Calculated properties

crystal; space group; system; functional; remark; result
RuRh4Al5; P4/mmm, No. 123; (101) face, 5.8 Å thick layer; optPBE-vdW; doubtful: it includes the strain energy of another functional's geometry; surface energy γ 2.65 J/m^2
CaVB4; P6/mmm; Nb substituting for V, 1 in 4; r²SCAN; -; substitutional energy -0.21 eV